First-principles data

crystal	symmetry	case	functional	remark	result
NiAl	Pm3̄m	Mn at the Ni position	RPBE on r2SCAN geometries	not checked against measurements	E_sol(Mn), μ_Mn = E_bulk(Mn), μ_Ni = E_bulk(Ni) 1.16 eV
α-cristobalite SiO₂(101) surface with 4.9 single silanol groups per nm²	-	C atom (in C13H17Hf; bonded to 3 H and Hf) of the adsorbed product of the step O-H* + Hf(MeCp)2Me(OMe) → O-Hf(MeCp)2Me* + MeOH, areal coverage of 0.61 per square nanometer	r2SCAN ΔSCF on r2SCAN+rVV10 geometries	its lab check passed, but had no case like this; the product may have lower forms	C 1s BE (vs. E_vac of the adsorbate-free surface, one-point calibration to experiment) 288.78 eV
C at the coincidence interface of Cu(111) with C-terminated 3C-SiC(-1-1-1)	-	most stable interstitial site, one solute atom per 0.72 nm², matched at 13:9 surface cells, rotated by 13.9°, SiC strained by -1.4% and -1.4%	DFT-r2SCAN	not checked against measurements; an idealized interface, with no sites tried inside the SiC	energy of the segregated solute minus that of the solute on an interstitial site in bulk Cu -0.14 eV
ScAl	Pm3̄m	randomly distributed Sc vacancies, Sc-site fraction 12%, overall site fraction 6.1/100	DFT-PBEsol	-	r.m.s. atomic displacement √⟨u²⟩ relative to the lattice sites 0.26 Å; largest principal strain against the perfect crystal at equal volume (in any cell, uncertain by up to 2 points) 0.7 %
unsupported (112) nanosheet comprising 3 cationic layers of t-Hf₀.₅Zr₀.₅O₂ (P42/nmc)	-	Miller indices refer to a 3.6 × 3.6 × 5.2 Å cell, alternating Hf and Zr planes, clean surfaces, symmetry-constrained	r2SCAN on r2SCAN+rVV10 geometries	not checked against measurements; keeps its phase only while its symmetry is held	surface energy per unit area (mean of both faces) 1.89 J/m^2; energy with respect to the bulk monoclinic (P21/c) phase 1554.4 meV per cation; absolute value of the vacuum-level discontinuity across the film 0.00 eV
non-crystalline In–Ga–Zn oxide with [In]:[Ga]:[Zn] = 2:2:1	-	Ga atom (bonded to 4 O; 2.49 Å from the defect) at interstitial H (charge -1; as H on metal; nearest metals In at 1.7 Å, Ga at 2.5 Å, Ga at 2.6 Å, Zn at 3.2 Å and Ga at 3.3 Å)	DFT-r2SCAN	such values missed their lab check; a learned potential made the glass; usually not the lowest form at this charge; includes a lasting rearrangement of the glass	NQCC C_Q for Ga-71 16.5 MHz; asymmetry parameter η of the electric field gradient tensor 0.64
amorphous SiBCN with 8% H (modelled as Si28B24N54C8H10)	-	one CH4 molecule, at one cell's bottleneck, in a ring of 8 Si, 3 B and 11 N atoms, centred 1.61 Å from the nearest atom of the undisturbed glass, closest contact H to H 1.89 Å	rev-vdW-DF2 on r2SCAN+rVV10 geometries	not checked against measurements; the glass is a bond-switching model; for the intact gas, which may also react with the glass	energy barrier for permeation from the gas phase to the highest saddle point on the most favourable path through the glass 2.09 eV
gas-phase reaction Bi(NMe2)3 → BiH(NMe2)2 + MeN=CH2	-	-	r2SCAN-D4//PBE0-D3(BJ)	not checked against measurements	enthalpy of activation at 298 K (one step) 168.9 kJ mol⁻¹
gas-phase DEA reaction SbFCl + e⁻ → SbF + Cl⁻	-	-	CCSD(T)//ωB97X-D3(BJ)	not checked against measurements	thermodynamic energy threshold E_thr at 0 K -0.27 eV
Si–H bond oxidation in Si(OH)₂F-H by aqueous peracetic acid (PAA)	-	1 M etchant, +3 explicit H2O, multi-step oxidation	ωB97M-V/C-PCM//B3LYP-D4	this method missed its lab check; probably too high, as this functional overestimates saddles with a long O-O bond	ΔG‡(25 °C, largest rise from reactants or any earlier minimum) 103.6 kJ mol⁻¹; log10(k_Eyring/s⁻¹) per bond at 25 °C with 1 mol/L etchant -5.4
zinc-blende CdS	-	Si at the S position	DD-RSH-CAM	-	nearest-neighbour Si–S distance, charge state +4 2.18 Å; displacement of Si from the lattice site in charge state +4 2.49 Å; nearest-neighbour Si–S distance, charge state +2 2.18 Å; displacement of Si from the lattice site in charge state +2 2.64 Å; nearest-neighbour Si–Cd distance, charge state 0 2.56 Å; displacement of Si from the lattice site in charge state 0 0.07 Å
TiN	-	Mo at the Ti position	DFT-PBEsol	not checked against measurements	Ω_rel 1.0 Å^3; slope of the defect formation energy versus biaxial strain in the (001) plane (tensile positive) -30 meV/%; strain derivative of the defect formation energy under uniaxial tension along [100] -13 meV/%